Within r²SCAN, AuLi₃ (space group Fm-3m) (-3% axial strain in the [001] direction) is found to have an axial stress under uniaxial loading (tensile positive) of -0.259 GPa.
cubic ZnS (+2% [110] uniaxial strain, lateral dimensions fixed) was studied in PBEsol (remark: doubtful), where its axial stress under uniaxial loading (tensile positive) equals 2.406 GPa.
wurtzite ZnO (space group P6₃mc) (-2% axial strain in the [0001] direction) was studied in LDA+U (remark: doubtful), where its axial stress under uniaxial loading (tensile positive) equals -2.595 GPa.